Within r2SCAN meta-GGA, At2 Ba1 Ca1 H2 O2 (#8) is found to have a direction-averaged hole mass m<sub>h</sub> (harmonic mean) of 0.934 m0, a highest zone-center phonon frequency of the computed cell of 3759 cm-1 and an enthalpy of mixing ΔH<sub>mix</sub> from the C2/m end members CaHOAt and BaHOAt of 14.55 meV/atom.
Within r2SCAN meta-GGA, La1 Nb1 S4 (#13) (remark: doubtful) is found to have a direction-averaged hole mass m<sub>h</sub> (harmonic mean) of 0.619 m0.
Cd2 Cu4 Ge1 S8 Si1 (#6) was studied in WC, where its direction-averaged hole mass m<sub>h</sub> (harmonic mean) equals 0.457 m0.
Within DFT (PBEsol), Hg1 Mg4 S2 Te3 (#160) is found to have a direction-averaged hole mass m<sub>h</sub> (harmonic mean) of 0.198 m0.
Cl1 I1 O2 Pb1 Sr1 Zn1 (#8) was studied in mBJ, where its direction-averaged hole mass m<sub>h</sub> (harmonic mean) equals 1.162 m0.
Within rVV10, Cl1 F1 I1 Sc1 (#160) (remark: doubtful) is found to have a direction-averaged hole mass m<sub>h</sub> (harmonic mean) of 0.574 m0.
Within mBJ, Al3 As1 B1 P3 (#25) is found to have a direction-averaged hole mass m<sub>h</sub> (harmonic mean) of 0.389 m0.
Cl6 K1 Li1 Pd1 (#149) was studied in mBEEF, where its direction-averaged hole mass m<sub>h</sub> (harmonic mean) equals 5.378 m0.
Within r2SCAN+D3(BJ)-ATM, F2 O6 Sc1 Se2 Y1 (#6) (remark: doubtful) is found to have a direction-averaged hole mass m<sub>h</sub> (harmonic mean) of 2.000 m0.
Ba1 Ca1 Cd1 Sb2 (#36) was studied in DFT (PBEsol) (remark: doubtful: the gap is so narrow that the bands may be inverted), where its direction-averaged hole mass m<sub>h</sub> (harmonic mean) equals 0.184 m0.
Within r2SCAN+D3(BJ), Bi4 O4 Se3 (#38) (remark: doubtful) is found to have a direction-averaged hole mass m<sub>h</sub> (harmonic mean) of 0.461 m0.
Within r2SCAN meta-GGA, CdZn3W4O16 (P2) (remark: doubtful) is found to have a direction-averaged hole mass m<sub>h</sub> (harmonic mean) of 1.144 m0.
Within DFT (PBEsol), Cs2KAl3Bi3H3 (R3) is found to have a direction-averaged hole mass m<sub>h</sub> (harmonic mean) of 0.103 m0, a Hill-averaged shear modulus G<sub>H</sub> of 14.57 GPa, a modulus of elasticity (Hill average) of 36.34 GPa, a highest zone-center phonon frequency of the computed cell of 1559 cm-1, an enthalpy of mixing ΔH<sub>mix</sub> from the P3m1 end members CsAlBiH and KAlBiH of 2.081 meV/atom and a VRH Poisson's ratio of 0.247.
Within rev-vdW-DF2, Hf2 S6 Si1 (#162) (remark: doubtful: the gap is so narrow that the bands may be inverted) is found to have a direction-averaged hole mass m<sub>h</sub> (harmonic mean) of 0.760 m0.
Li2LaLuTe4 (P2/m) was studied in AM05, where its direction-averaged hole mass m<sub>h</sub> (harmonic mean) equals 0.472 m0.
ordered Mg<sub>0.75</sub>Cd<sub>0.25</sub>At<sub>2</sub> (#121) was studied in DFT-LDA, where its direction-averaged hole mass m<sub>h</sub> (harmonic mean) equals 1.118 m0 and its enthalpy of mixing ΔH<sub>mix</sub> from the P42/nmc end members MgAt<sub>2</sub> and CdAt<sub>2</sub> equals -0.846 meV/atom.
Within r2SCAN meta-GGA, Be4 Hg1 Se4 Te1 (#44) is found to have a direction-averaged hole mass m<sub>h</sub> (harmonic mean) of 0.397 m0.
Hf2 S3 Se3 Ti1 (#156) was studied in HLE16, where its direction-averaged hole mass m<sub>h</sub> (harmonic mean) equals 0.268 m0.
TlCu3O2 (P2) was studied in r2SCAN meta-GGA, where its direction-averaged hole mass m<sub>h</sub> (harmonic mean) equals 1.409 m0.
Within DFT-LDA, Bi1 Ca1 Cl1 Mg1 (#166) is found to have a direction-averaged hole mass m<sub>h</sub> (harmonic mean) of 0.291 m0.
Within SCAN+rVV10, Ge1 K4 Sb4 Si1 (#23) is found to have a direction-averaged hole mass m<sub>h</sub> (harmonic mean) of 0.697 m0.
Within SCAN, potassium magnesium orthovanadate (KMgVO<sub>4</sub>) (#63) is found to have a direction-averaged hole mass m<sub>h</sub> (harmonic mean) of 2.095 m0.
Br1 Ca1 O6 Tl1 (#149) was studied in DFT (PBEsol) (remark: doubtful), where its direction-averaged hole mass m<sub>h</sub> (harmonic mean) equals 3.968 m0.
Cd1 Cu1 Ga1 S3 (#8) was studied in DFT (PBEsol) (remark: doubtful: the gap is so narrow that the bands may be inverted), where its direction-averaged hole mass m<sub>h</sub> (harmonic mean) equals 0.206 m0.